Simulation summary

Ru-Ir compound Ru5Ir4 [I4/mmm], (100) surface plane, 12.1 Å thick film
functional: PBEsol
electronic DOS in a window of about ±0.2 eV centered on the Fermi energy: 1.139 states/eV per atom

Br4Cl2K2Nb (001) [C2/m], 5.9 Å thick film
functional: LDA
electronic DOS in a window of about ±0.2 eV centered on the Fermi energy: 1.117 states/eV per atom

C2HfS2Sc3 (11-20) [P3m1], 6.8 Å thick film
functional: HSE06
electronic DOS in a window of about ±0.2 eV centered on the Fermi energy: 0.217 states/eV per atom

cobalt nickel arsenide (CoNiAs) [F-43m], (110) surface plane, 3.8 Å thick film
functional: LDA
electronic DOS in a window of about ±0.2 eV centered on the Fermi energy: 1.093 states/eV per atom

MnIr2Al3 [P4/mmm], (101) surface, 11.2 Å film
functional: HSE12
electronic DOS in a window of about ±0.2 eV centered on the Fermi energy: 0.213 states/eV per atom
spin polarization ratio near the Fermi energy: -13.50 %
maximum local spin moment: 4.226 Bohr magnetons

Sc2AgGa2 [C2/m], (010) surface, 6.3 Å film
functional: LDA
electronic DOS in a window of about ±0.2 eV centered on the Fermi energy: 1.056 states/eV per atom

Ba-Au-Ga-Al compound BaAu2GaAl [P4/nmm], (100) surface plane, 4.6 Å thick film
functional: HISS
electronic DOS in a window of about ±0.2 eV centered on the Fermi energy: 0.506 states/eV per atom

Ca-La-Pd-Ga compound CaLaPd4Ga2 [P-6m2], (11-20) surface plane, 4.4 Å thick film
functional: WC
electronic DOS in a window of about ±0.2 eV centered on the Fermi energy: 0.579 states/eV per atom

copper antimonide (Cu5Sb) [C2/m], (010) surface plane, 7.5 Å thick film
functional: r2SCAN
remark: doubtful
electronic DOS in a window of about ±0.2 eV centered on the Fermi energy: 0.199 states/eV per atom

yttrium nickel silicide (Y2NiSi2) [C2/m]
functional: LDA
electronic DOS in a window of about ±0.2 eV centered on the Fermi energy: 0.804 states/eV per atom

La-Ag-Zn compound LaAg2Zn [R-3m], (10-10) surface plane, 7.9 Å thick film
functional: optB88-vdW
electronic DOS in a window of about ±0.2 eV centered on the Fermi energy: 0.766 states/eV per atom

Nb-Ni compound Nb6Ni7, (10-11)-oriented film, approximately 8 Å thick
functional: BEEF-vdW
electronic DOS in a window of about ±0.2 eV centered on the Fermi energy: 1.173 states/eV per atom

La4Bi2AsN2 [C2/m]
functional: HSE06
remark: doubtful
electronic DOS in a window of about ±0.2 eV centered on the Fermi energy: 0.212 states/eV per atom

AuS2Sb2 [P2_1/m]
functional: rVV10
electronic DOS in a window of about ±0.2 eV centered on the Fermi energy: 0.217 states/eV per atom
shear modulus (VRH average): 17.87 GPa
Hill-averaged Young's modulus: 46.33 GPa
ν_H: 0.296

Fe-Co compound Fe3Co5 [P3m1], (11-20) surface plane, 3.7 Å thick film
functional: r2SCAN
electronic DOS in a window of about ±0.2 eV centered on the Fermi energy: 0.662 states/eV per atom
spin polarization ratio near the Fermi energy: -65.79 %
maximum local spin moment: 3.188 Bohr magnetons

magnesium zinc oxide (MgZnO2), (001)-oriented film, ~12 Å thick ({110} of the parent cubic lattice), outermost Zn replaced by Cu
functional: r2SCAN+D3(BJ)
electronic DOS in a window of about ±0.2 eV centered on the Fermi energy: 0.209 states/eV per atom
spin polarization ratio near the Fermi energy: -97.20 %
maximum local spin moment: 0.572 Bohr magnetons

calcium lanthanum nitride (Ca5LaN4) [C2/m], (100) surface plane, 22.7 Å thick film
functional: HSEsol
electronic DOS in a window of about ±0.2 eV centered on the Fermi energy: 0.197 states/eV per atom

MgZr2Pt [P4mm], (110) surface, 11.7 Å film
functional: r2SCAN
electronic DOS in a window of about ±0.2 eV centered on the Fermi energy: 0.678 states/eV per atom

Co-Cu-Al compound CoCuAl [P2_1/m], (100) surface plane, 11.5 Å thick film
functional: LDA
electronic DOS in a window of about ±0.2 eV centered on the Fermi energy: 1.012 states/eV per atom
spin polarization ratio near the Fermi energy: -57.65 %
maximum local spin moment: 1.263 Bohr magnetons

BCo2GeY (100) [I4mm], 3.7 Å thick film
functional: r2SCAN+rVV10
remark: doubtful
electronic DOS in a window of about ±0.2 eV centered on the Fermi energy: 0.781 states/eV per atom

Mg-Pd-Ga compound MgPd2Ga [Fm-3m], (110) surface plane, 6.5 Å thick film
functional: r2SCAN+rVV10
electronic DOS in a window of about ±0.2 eV centered on the Fermi energy: 0.379 states/eV per atom

V3Ru2Fe2 [R-3m], (0001) surface, 17.7 Å film
functional: r2SCAN+rVV10
remark: doubtful
electronic DOS in a window of about ±0.2 eV centered on the Fermi energy: 0.699 states/eV per atom
spin polarization ratio near the Fermi energy: -3.90 %
maximum local spin moment: 2.868 Bohr magnetons

HfSbTe4 [C2/m]
functional: vdW-DF3-opt2
electronic DOS in a window of about ±0.2 eV centered on the Fermi energy: 0.463 states/eV per atom

strontium gold phosphide (SrAuP) [Immm]
functional: PBEsol
electronic DOS in a window of about ±0.2 eV centered on the Fermi energy: 0.109 states/eV per atom
shear modulus (VRH average): 39.75 GPa
Hill-averaged Young's modulus: 100.7 GPa
ν_H: 0.267
aggregate compressional wave velocity V_P: 4.014 km/s
v_t (polycrystal): 2.262 km/s

Ir-Pt-Al compound Ir3PtAl4 [P4/mmm], (110) surface plane, 6.2 Å thick film
functional: r2SCAN
electronic DOS in a window of about ±0.2 eV centered on the Fermi energy: 0.582 states/eV per atom

Ir-Rh-Al compound IrRhAl4, (010)-oriented film, film thickness ~7 Å, plane indexed on the ordered lattice, Pt replacing the outermost Al atoms
functional: PBEsol
electronic DOS in a window of about ±0.2 eV centered on the Fermi energy: 0.868 states/eV per atom

Sc-Ir-Ag compound Sc4Ir3Ag [R-3m], (11-20) surface plane, 11.4 Å thick film
functional: r2SCAN+SOC
electronic DOS in a window of about ±0.2 eV centered on the Fermi energy: 0.536 states/eV per atom

Y-Pt-In compound Y2PtIn [P4/mmm]
functional: HSE06
electronic DOS in a window of about ±0.2 eV centered on the Fermi energy: 0.437 states/eV per atom
⟨v_F⟩: 6.479 10⁵ m/s

titanium ruthenium cobalt silicide (Ti2RuCoSi2) [Pmn2_1], (100) surface plane, 3.8 Å thick film
functional: HSE06
electronic DOS in a window of about ±0.2 eV centered on the Fermi energy: 0.551 states/eV per atom

Rh-Cu compound Rh3Cu [P-6m2], (11-20) surface plane, 8.0 Å thick film
functional: HSE06
electronic DOS in a window of about ±0.2 eV centered on the Fermi energy: 0.885 states/eV per atom

K2OsBr6 (potassium hexabromoosmate(IV)) [C2/m], (001) surface plane, 5.9 Å thick film
functional: vdW-DF-C09
electronic DOS in a window of about ±0.2 eV centered on the Fermi energy: 0.666 states/eV per atom
spin polarization ratio near the Fermi energy: -99.74 %
maximum local spin moment: 1.311 Bohr magnetons

Ta-Mo compound Ta3Mo [P2_1/m], (010) surface plane, 9.2 Å thick film
functional: PBEsol
electronic DOS in a window of about ±0.2 eV centered on the Fermi energy: 0.926 states/eV per atom